Simulation summary

crystal; symmetry; case; method; remark; result
α-GeSe; Pnma; P on Se's site; r²SCAN+rVV10; -; Bader charge of the P atom (defect charge -1) -0.81 e
zinc blende indium arsenide; F-43m, cubic; P interstitial defect (P_i); r²SCAN+rVV10; -; Bader charge of the P atom (defect charge +1) -0.43 e
2H-WSe2; P63/mmc; P on W's site; r²SCAN+rVV10; this charge state isn't settled; Bader charge of the P atom (defect charge -2) 0.18 e
beta-gallium oxide; C2/m, monoclinic; P interstitial defect (P_i); DFT (r2SCAN); -; "Bader charge of the P atom (defect charge +5) 3.89 e; Bader charge of the P atom (defect charge +3) 2.51 e; Bader charge of the P atom (defect charge +1) 1.32 e; Bader charge of the P atom (defect charge -1) 0.21 e"